DFT results

TiN(100) (clean surface), reaction SiC3H9* + Cl* → SiC2H6Cl* + CH3* at a full inhibitor layer of chlorotrimethylsilane (bound by SiMe3Cl → SiC3H9* + Cl*; 2.2 per nm²), cell footprint 1.78 nm² by transition-state theory on rev-vdW-DF2//r2SCAN+rVV10 (remark: r2SCAN+rVV10 missed its lab check on layers' densities and losses; with estimated vibrations) -> Arrhenius activation energy Ea,f of the forward step, T = 250 °C 0.95 eV, log10 of the forward reaction rate constant in s⁻¹, T = 250 °C 4.3, log10(r_fwd / s⁻¹) per site at 250 °C, reverse reaction neglected 4.3
hydroxylated monoclinic ZrO2(-111), with 4.5 bridging OH per nm², carrying the product of Mo(C6H6)2 → Mo(C6H6)* + C6H6, H2 adsorbed, 1.33 nm² slab cell, gas phase at 10 Pa by transition-state theory on rev-vdW-DF2//r2SCAN+rVV10 (remark: not checked against measurements; the precursor's own reaction is doubtful) -> log10(equilibrium coverage) of the molecularly adsorbed species at 250 °C, as a fraction of sites and with reactions neglected -7.9
amorphous SiO2 surface bearing 4.1 OH groups per nm², reaction Ru(tmm)(CO)3 → Ru(tmm)(CO)2* + CO (Ru(tmm)(CO)3 = tricarbonyl(trimethylenemethane)ruthenium) at a full inhibitor layer of phenylphosphonic acid (bound by PhPO3H2 + OH* → PC6H6O3* + H2O; 3.4 per nm²), cell footprint 1.45 nm² by ωB97M-V//r2SCAN+rVV10 (remark: not checked against measurements; from a constrained structure, not a true saddle; one patch of a glass that a learned potential made; the slab has a lower form) -> transition-state level, with the zero of energy at the separated reactants 5.12 eV, transition-state energy relative to the adsorbed state 5.78 eV, shift of the transition-state energy by the inhibitor, inhibited less uninhibited surface, each at its best site 4.29 eV
clean Cu(111), full inhibitor layer of dichlorodimethylsilane (bound by SiMe2Cl2 → SiC2H6Cl* + Cl*), supercell area 1.48 nm², surface density 2.0 molecules per nm² by RPBE//r2SCAN+rVV10 (remark: r2SCAN+rVV10 missed its lab check on layers' densities and losses; this layer may not form) -> mean reaction energy per molecule 0.70 eV